Simulation summary

Sr<sub>4</sub>SbNTe in Cmcm, No. 63, electron transport | HSE06+SOC | Seebeck coefficient at 900 K (doping 1e+18 per cm³): -506 μV/K | Seebeck coefficient at 900 K (doping 1e+19 per cm³): -312 μV/K | Seebeck coefficient at 900 K (doping 1e+20 per cm³): -136 μV/K
γ-nickel | r2SCAN meta-GGA | mean on site force constant (Ni): 162 N/m
rocksalt rubidium fluoride in Fm-3m, No. 225 | r2SCAN meta-GGA | rms displacement along one axis at 298 K (Rb): 0.137 Å | rms displacement along one axis at 298 K (F): 0.147 Å
cubic Laves phase Rh<sub>2</sub>Ca | r2SCAN meta-GGA | strongest Raman line: 224 cm-1